Computed values

r2SCAN on r2SCAN+rVV10 geometries run on bare C54-TiSi2(001), surface Ti atom (bonded to 8 Si, and to Cl of the adsorbate; 0.1 Å above the adsorbate-free surface's top heavy atom; one of 2 alike) beside reacted SnCl4 (split into Cl2Sn (on Si and Ti) and 2 × Cl (on Ti)), coverage 0.64 per nm² (remark: the thin slab distorts; the surface is metastable, as it has a lower form; other products may be lower) finished: Q_Bader of Ti (ground state) = 1.39 e, Bader charge on core-ionised Ti, counting the hole's positive charge = 0.99 e
r2SCAN on r2SCAN+rVV10 geometries run on clean anatase TiO2(101), Ti atom (bonded to 4 Cl, and to 2 O of the surface) of intact adsorbed TiCl4, surface concentration Γ = 0.86 nm⁻² finished: Q_Bader of Ti (ground state) = 2.15 e, Bader charge on core-ionised Ti, counting the hole's positive charge = 1.89 e, core-hole-induced increase in the adsorbate's Bader electron count (overestimates CT) = 0.58
r2SCAN on r2SCAN+rVV10 geometries run on clean TiN(100) surface, surface Ti atom (bonded to 5 N, and to N of the adsorbate; 0.1 Å below the adsorbate-free surface's top heavy atom) beside intact adsorbed MeNH2, surface concentration Γ = 0.86 nm⁻² finished: Q_Bader of Ti (ground state) = 1.87 e, Bader charge on core-ionised Ti, counting the hole's positive charge = 1.49 e
DFT-r2SCAN run on added Ti atom in a-Si2N2O, charge state +2, averaged over the lowest-energy site in each cell (remark: a learned potential made the glass; the guest binds to a flaw of the glass in some cells) finished: Bader partial charge of titanium = 1.88 e, N↑ − N↓ = 0.7 μ_B